DFT results

Q: What does HSE06 hybrid DFT give for a nearest-neighbor N(O)–N(O) pair in ferroelectric orthorhombic hafnium dioxide (charge -1, spin 1/2, on the O site with 3 Hf at a mean 2.10 Å and the O site with 4 Hf at a mean 2.18 Å, about C1 symmetry, nucleus: N with 3 Hf at 2.10 to 2.17 Å, part of the defect and with the most spin) (remark: this charge is never the stable one; the electron may be partly the host's own)?
A: The net p spin on the atom (in its PAW sphere) is 0.510 electrons.